Task: estimate the HSE06 on r2SCAN geometries result for an O atom (bonded to 2 In and 2 Zn; 3.40 Å from the defect) at an O vacancy holding two H (charge +2; as one H on metal and a hydroxyl; the missing O was bonded to 3 In and 1 Ga; nearest metals Ga at 1.9 Å, In at 2.3 Å, In at 2.4 Å, In at 2.6 Å and In at 3.5 Å) in amorphous InGaZnO4 of low density (5.53 g/cm³) (remark: such values missed their lab check; a learned potential made the glass; includes a lasting rearrangement of the glass).
Answer: ¹⁷O NMR quadrupolar coupling parameter C_Q 3.37 MHz